DFT results

PbSiGe<sub>2</sub> (No. 156), neutral missing Ge atom (VGe) (next to 4 Ge), supercell size: 32 atoms | DFT (PBEsol) (remark: doubtful) | DOS within ~0.4 eV of E<sub>F</sub>: 0.260 states/eV per atom
BiSb<sub>3</sub>Te<sub>6</sub> (No. 8) | r²SCAN+D3(BJ) (remark: doubtful: the average over energy may be far from the value at the Fermi level itself, and can even change the other way) | DOS within ~0.4 eV of E<sub>F</sub>: 0.058 states/eV per atom
Ta<sub>5</sub>NbFe<sub>7</sub> (No. 160) | DFT (PBEsol) | DOS within ~0.4 eV of E<sub>F</sub>: 1.086 states/eV per atom | spin polarisation in the vicinity of the Fermi level: -8.46 % | highest spin moment of any atom: 1.310 μB | enthalpy of mixing ΔH<sub>mix</sub> from the R-3m end members Ta<sub>6</sub>Fe<sub>7</sub> and Nb<sub>6</sub>Fe<sub>7</sub>: 0.302 meV atom⁻¹
B2 RuSi | DFT (PBEsol) (remark: doubtful) | DOS within ~0.4 eV of E<sub>F</sub>: 0.149 states/eV per atom
SrPdPtAs<sub>2</sub> (No. 67) | SCAN | DOS within ~0.4 eV of E<sub>F</sub>: 0.471 states/eV per atom
Si<sub>8</sub>Ge<sub>7</sub>C (No. 216) | GFN1-xTB (tight binding) | DOS within ~0.4 eV of E<sub>F</sub>: 0.178 states/eV per atom | enthalpy of mixing ΔH<sub>mix</sub> from the F-43m end members SiC and SiGe: 90.61 meV atom⁻¹
Ga3AlN3As (P3m1) | DFT (LDA) (remark: doubtful) | DOS within ~0.4 eV of E<sub>F</sub>: 0.109 states/eV per atom
WTaGe2Si2 (F222) | DFT (PBEsol) | DOS within ~0.4 eV of E<sub>F</sub>: 0.402 states/eV per atom
FeB-type TiSi (No. 62), neutral interstitial C atom (C<sub>i</sub>), supercell size: 32 atoms | DFT (LDA) | DOS within ~0.4 eV of E<sub>F</sub>: 0.454 states/eV per atom
In6PAs3Sb2 (P3m1) | PBE+D3(BJ) | DOS within ~0.4 eV of E<sub>F</sub>: 0.474 states/eV per atom
Ti<sub>8</sub>C<sub>5</sub> (No. 166), Se replacing C (SeC) (site 3 of 3), 1/10 substitution | LAK | DOS within ~0.4 eV of E<sub>F</sub>: 0.444 states/eV per atom
Ca<sub>2</sub>Cu<sub>6</sub>P<sub>5</sub> (No. 139), Te replacing P (TeP) (site 1 of 3), dopant: Te, 20% | AM05 | DOS within ~0.4 eV of E<sub>F</sub>: 0.293 states/eV per atom
Ba2SrPt3Sb3 (R32), Bi substituting for Sb, 1 in 12 | DFT (PBEsol) | DOS within ~0.4 eV of E<sub>F</sub>: 0.553 states/eV per atom
fcc Ga | DFT (PBEsol) | DOS within ~0.4 eV of E<sub>F</sub>: 0.389 states/eV per atom
MoN (P63/mmc), neutral Mo vacancy (site 1 of 2), 32-atom cell | rVV10 | DOS within ~0.4 eV of E<sub>F</sub>: 0.373 states/eV per atom
HfW<sub>2</sub>TiSi<sub>4</sub> (No. 6) | DFT (PBEsol) | DOS within ~0.4 eV of E<sub>F</sub>: 0.562 states/eV per atom
PtNiGeSi (No. 11) | AM05 | DOS within ~0.4 eV of E<sub>F</sub>: 0.370 states/eV per atom
NbMoS<sub>2</sub>Se<sub>2</sub> (No. 156), Sb replacing Mo (SbMo), 1/4 substitution | r²SCAN+D3(BJ) | DOS within ~0.4 eV of E<sub>F</sub>: 0.452 states/eV per atom
In<sub>2</sub>AlGa<sub>5</sub> (No. 69), Hg replacing Ga (HgGa) (12-fold site), dopant: Hg, 20% | PBE+D3 | DOS within ~0.4 eV of E<sub>F</sub>: 0.405 states/eV per atom
NbV<sub>3</sub>O<sub>8</sub> (No. 65), neutral missing O atom (Va<sub>O</sub>) (site 3 of 3), supercell size: 24 atoms | DFT (r2SCAN) | DOS within ~0.4 eV of E<sub>F</sub>: 0.274 states/eV per atom | spin polarisation in the vicinity of the Fermi level: 99.65 % | cell spin magnetic moment: 10 μB | highest spin moment of any atom: 1.361 μB
Lu<sub>2</sub>CoGa<sub>8</sub> (No. 123), Al replacing Ga (AlGa) (site 1 of 3), dopant: Al, 6.25% | DFT (PBEsol) | DOS within ~0.4 eV of E<sub>F</sub>: 0.348 states/eV per atom
W<sub>3</sub>Mo<sub>2</sub>N<sub>5</sub> (No. 187), neutral interstitial O atom (O<sub>i</sub>), supercell size: 40 atoms | DFT (PBEsol) | DOS within ~0.4 eV of E<sub>F</sub>: 0.443 states/eV per atom
ScGa<sub>2</sub> (No. 227) | DFT (PBEsol) | DOS within ~0.4 eV of E<sub>F</sub>: 0.459 states/eV per atom
CoNiSi4 (R-3m) | DFT (LDA) | DOS within ~0.4 eV of E<sub>F</sub>: 0.180 states/eV per atom